Calculated properties

rhombohedral Al₄C₃ / DFT-r2SCAN / slope of E_g(T) at T = 300 K -0.36 meV/K / zero-point renormalisation (ZPR) of E_g -245 meV / band gap renormalization at 300 K -301 meV / ΔE_g (0 K → 300 K) -56 meV / Tr(ε_∞)/3 7.20
Zr₃GeO₈ (No. 121) / DFT-r2SCAN / slope of E_g(T) at T = 300 K -0.75 meV/K / zero-point renormalisation (ZPR) of E_g -524 meV / band gap renormalization at 300 K -640 meV / ΔE_g (0 K → 300 K) -116 meV / Tr(ε_∞)/3 4.80
2H-YCuO₂ (No. 194) / DFT-r2SCAN / (∂E_g/∂T)_V at 300 K -0.64 meV/K / constant-volume zero-point band-gap renormalisation -304 meV / fixed-lattice el-ph ΔE_g(300 K) including ZPR -432 meV
BaNiO₂ (No. 63) / DFT-r2SCAN / (∂E_g/∂T)_V at 300 K -1.14 meV/K / constant-volume zero-point band-gap renormalisation -362 meV / fixed-lattice el-ph ΔE_g(300 K) including ZPR -585 meV
ZrGeO₄ (No. 88) / DFT-r2SCAN / (∂E_g/∂T)_V at 300 K -0.64 meV/K / constant-volume zero-point band-gap renormalisation -539 meV / fixed-lattice el-ph ΔE_g(300 K) including ZPR -634 meV
wollastonite-1A (CaSiO₃) / DFT-r2SCAN / slope of E_g(T) at 300 K from lattice expansion alone -0.06 meV/K / ΔE_g from zero-point lattice expansion -30 meV / band gap shift at 300 K due to zero-point and thermal lattice expansion -39 meV
Hf₂TiO₆ (No. 136) / DFT-r2SCAN / slope of E_g(T) at 300 K from lattice expansion alone -0.05 meV/K / ΔE_g from zero-point lattice expansion -25 meV / band gap shift at 300 K due to zero-point and thermal lattice expansion -32 meV
Cu2CdGeTeS3 (Cm) / DFT-r2SCAN / slope of E_g(T) at 300 K from lattice expansion alone -0.12 meV/K / ΔE_g from zero-point lattice expansion -23 meV / band gap shift at 300 K due to zero-point and thermal lattice expansion -45 meV
Zn4TeSe3 (P-43m) / DFT-r2SCAN / (∂E_g/∂T)_V at 300 K -0.32 meV/K / constant-volume zero-point band-gap renormalisation -54 meV / fixed-lattice el-ph ΔE_g(300 K) including ZPR -125 meV
stannite-type CuZn₂InS₄ / DFT-r2SCAN / slope of E_g(T) at 300 K from lattice expansion alone -0.10 meV/K / ΔE_g from zero-point lattice expansion -25 meV / band gap shift at 300 K due to zero-point and thermal lattice expansion -41 meV
BaSr2PbF8 (I4/mmm) / DFT-r2SCAN / slope of E_g(T) at T = 300 K -2.20 meV/K / zero-point renormalisation (ZPR) of E_g -921 meV / band gap renormalization at 300 K -1285 meV / ΔE_g (0 K → 300 K) -364 meV / Tr(ε_∞)/3 2.40
rutile MgF2 (P42/mnm) / DFT-r2SCAN / slope of E_g(T) at T = 300 K -1.26 meV/K / zero-point renormalisation (ZPR) of E_g -892 meV / band gap renormalization at 300 K -1071 meV / ΔE_g (0 K → 300 K) -179 meV / Tr(ε_∞)/3 2.00 [lab value: electronic permittivity 1.91 (rutile)]